Simulation summary

Calculations on Ti3NbSi2Ge2 [Pmmm] (+1% axial strain in the [001] direction) with PET-OMAD-S (machine-learned potential) yield a volume per atom of 15.2 Å3/atom. With AM05, we obtain for ordered Cd0.5Mg0.5S0.75Te0.25 [Pmmm] an electronic density of states near the Fermi level (within about 0.2 eV) of 0.082 states/eV per atom. With PBE, we obtain for HfGeO4 [P-4m2] (remark: doubtful: the cell is unstable against strain in DFT) an elastic constant C11 of 238.8 GPa, an elastic constant C12 of 259.6 GPa, an elastic constant C13 of 72.76 GPa, an elastic constant C33 of 179.0 GPa and an elastic constant C44 of -663.7 GPa. With SevenNet-0 (machine-learned potential), we obtain for GeSe2 [Fdd2] (+2.25% equibiaxial strain in (001), other strain components zero) (remark: doubtful: it relaxed to a cell whose proportions differ from the given one's by over 8%) a strain-induced change in total energy of 2.319 meV/atom and a mean in-plane stress (negative in compression) of 0.448 GPa. Calculations on SnVSe4 [Pc] with LDA (remark: doubtful: it includes the strain energy of another functional's geometry) yield an E_form of -0.38 eV atom⁻¹. Calculations on Sn2KRbO3 [R-3m] (biaxially strained by +0.5% in the (0001) plane) with SevenNet-0+D3(BJ) (machine-learned potential) yield a strain-induced change in total energy of 0.320 meV/atom and a mean in-plane stress (negative in compression) of 0.463 GPa. Calculations on SnSi2Ge3 [Imm2] with MACE-MPA-0 (machine-learned potential) (remark: without LO-TO splitting) yield a highest phonon wavenumber at q = 0 (without LO–TO splitting) of 297 cm^-1. Calculations on IrNi3Si4 [Pm] (+1.5% biaxial strain in the (010) plane) with r²SCAN yield a first-shell Si bond distance (max.) of 2.679 angstrom and an out-of-plane strain normal to (010) of -2.332 %. With rSCAN, we obtain for Ge3SSeTe [P3m1] (on the lattice of Sn3SSeTe) a calculated direct band gap of 1.096 eV. Calculations on In2TeO [Ima2] with PBE yield a me* of 0.37 m0. Calculations on NiCo4Si10 [Immm] (biaxially strained by -0.8% in the (001) plane) with r²SCAN yield a lattice parameter a of 3.731 angstrom, a lattice parameter b of 5.273 angstrom, a lattice constant c of 18.95 angstrom, a crystallographic density Dx of 5.124 g/cc, a mean NN distance of 2.285 angstrom and a minimum first-shell distance around Co of 2.279 angstrom. With PBE, we obtain for ordered PtNi3Ge0.5Si3.5 [Pm] (biaxially strained by -3% in the (001) plane) a volume per atom of 12.9 Å3/atom. Calculations on spinel Co3Se4 [Fd-3m] with PW91 (remark: doubtful) yield a net spin moment of 0.02 μ_B/atom. Calculations on NiRh [R-3m] with r²SCAN yield an electronic density of states near the Fermi level (within about 0.2 eV) of 1.010 states/eV per atom, a mean magnitude of the group velocity on the Fermi surface of 4.324 10⁵ m/s, a spin polarization near the Fermi level of -39.20 % and a maximum site-projected spin moment of 0.952 μ_B. With PBE+D3(BJ), we obtain for Mo4S5Se3 [P3m1] (-2.4% biaxial strain in the (0001) plane) a me* of 0.63 m0. With CHGNet 0.3.0 (machine-learned potential), we obtain for AuCu3Sn4 [C2/m] (+1.6% biaxial strain in the (001) plane, other dimensions held) a strain-induced change in total energy of 5.402 meV/atom and a mean in-plane stress (negative in compression) of 2.457 GPa.